* zincite (ZnO), defect pair of a silicon atom occupying a zinc lattice site and a tin atom occupying a zinc lattice site: HSE06 (remark: Si_Zn–Sn_Zn(+4) may not be converged) binding energy (positive if they attract) (Si_Zn(+2) + Sn_Zn(+2) → Si_Zn–Sn_Zn(+4)) -1.57 eV